Computed values

BaAl<sub>2</sub>Sn<sub>2</sub>O<sub>8</sub> (P-3) by SevenNet-l3i5 (machine-learned potential) (remark: without LO-TO splitting) => maximum zone-center phonon frequency (no LO-TO splitting) 941 1/cm
AgAu<sub>5</sub>P (P4/mmm) by OFR2 => computed band gap 0.00 eV
MgPb<sub>3</sub>Se<sub>2</sub>Te<sub>2</sub> (R3m) by AK13 (remark: doubtful) => electron effective mass m* 0.33 m0
Be<sub>3</sub>Hg<sub>3</sub>SeTe<sub>5</sub> (P3m1) by SCAN+rVV10 => formation energy from the elements -0.24 eV per atom